Crystal	Theory	Remark	Result
fully strained (unrelaxed in-plane) epitaxial Cu layer on Ir(100)	RPBE	the same calculation in r2SCAN+rVV10 missed its lab check on wetting	formation energy per atom of monolayer 1 relative to the unstrained bulk metal (negative = wetting) -0.52 eV; energy change per atom on transferring metal from its unstrained bulk to monolayer 2 0.04 eV; energy change per atom on transferring metal from its unstrained bulk to monolayer 3 -0.01 eV; difference in surface energy between the 1 ML-covered and clean substrate, film atoms referenced to the bulk metal -1.10 J m⁻²; Eb(1 ML) = (E_slab + N E_atom − EML/slab)/N 3.56 eV; energy per atom to bury the first monolayer beneath the top substrate layer 1.07 eV
Cu grown pseudomorphically on clean WC(0001) with W termination	PBEsol	the same calculation in r2SCAN+rVV10 missed its lab check on wetting	formation energy per atom of monolayer 1 relative to the unstrained bulk metal (negative = wetting) -0.15 eV; energy change per atom on transferring metal from its unstrained bulk to monolayer 2 0.11 eV; energy change per atom on transferring metal from its unstrained bulk to monolayer 3 0.29 eV; difference in surface energy between the 1 ML-covered and clean substrate, film atoms referenced to the bulk metal -0.34 J m⁻²; Eb(1 ML) = (E_slab + N E_atom − EML/slab)/N 4.23 eV
pseudomorphic Ru on bare TiN(100)	r2SCAN+rVV10	this method missed its lab check on wetting	formation energy per atom of monolayer 1 relative to the unstrained bulk metal (negative = wetting) 1.67 eV; energy change per atom on transferring metal from its unstrained bulk to monolayer 2 0.03 eV; energy change per atom on transferring metal from its unstrained bulk to monolayer 3 0.48 eV; difference in surface energy between the 1 ML-covered and clean substrate, film atoms referenced to the bulk metal 3.00 J m⁻²; Eb(1 ML) = (E_slab + N E_atom − EML/slab)/N 5.00 eV
fully strained (unrelaxed in-plane) epitaxial W layer on Pt(100)	r2SCAN+rVV10	this method missed its lab check on wetting	formation energy per atom of monolayer 1 relative to the unstrained bulk metal (negative = wetting) 0.71 eV; energy change per atom on transferring metal from its unstrained bulk to monolayer 2 0.02 eV; energy change per atom on transferring metal from its unstrained bulk to monolayer 3 0.56 eV; difference in surface energy between the 1 ML-covered and clean substrate, film atoms referenced to the bulk metal 1.47 J m⁻²; Eb(1 ML) = (E_slab + N E_atom − EML/slab)/N 7.64 eV; energy per atom to bury the first monolayer beneath the top substrate layer -1.80 eV
pseudomorphic W on bare TiN(100)	RPBE	the same calculation in r2SCAN+rVV10 missed its lab check on wetting	formation energy per atom of monolayer 1 relative to the unstrained bulk metal (negative = wetting) 2.07 eV; energy change per atom on transferring metal from its unstrained bulk to monolayer 2 0.04 eV; energy change per atom on transferring metal from its unstrained bulk to monolayer 3 0.39 eV; difference in surface energy between the 1 ML-covered and clean substrate, film atoms referenced to the bulk metal 3.72 J m⁻²; Eb(1 ML) = (E_slab + N E_atom − EML/slab)/N 5.58 eV
pseudomorphic Pt on Pd(110)	RPBE	the same calculation in r2SCAN+rVV10 missed its lab check on wetting; the program warned about an electronic state; the slab's magnetism may be an artefact	formation energy per atom of monolayer 1 relative to the unstrained bulk metal (negative = wetting) 0.21 eV; energy change per atom on transferring metal from its unstrained bulk to monolayer 2 -0.07 eV; energy change per atom on transferring metal from its unstrained bulk to monolayer 3 0.01 eV; difference in surface energy between the 1 ML-covered and clean substrate, film atoms referenced to the bulk metal 0.30 J m⁻²; Eb(1 ML) = (E_slab + N E_atom − EML/slab)/N 4.62 eV; energy per atom to bury the first monolayer beneath the top substrate layer -0.28 eV
fully strained (unrelaxed in-plane) epitaxial Pt layer on Ag(110)	PBEsol	the same calculation in r2SCAN+rVV10 missed its lab check on wetting	formation energy per atom of monolayer 1 relative to the unstrained bulk metal (negative = wetting) 0.78 eV; difference in surface energy between the 1 ML-covered and clean substrate, film atoms referenced to the bulk metal 1.08 J m⁻²; energy per atom to bury the first monolayer beneath the top substrate layer -0.61 eV
fully strained (unrelaxed in-plane) epitaxial Nb layer on Pd(111)	PBEsol	the same calculation in r2SCAN+rVV10 missed its lab check on wetting	formation energy per atom of monolayer 1 relative to the unstrained bulk metal (negative = wetting) 0.17 eV; energy change per atom on transferring metal from its unstrained bulk to monolayer 2 0.09 eV; energy change per atom on transferring metal from its unstrained bulk to monolayer 3 0.30 eV; difference in surface energy between the 1 ML-covered and clean substrate, film atoms referenced to the bulk metal 0.41 J m⁻²; energy per atom to bury the first monolayer beneath the top substrate layer -1.04 eV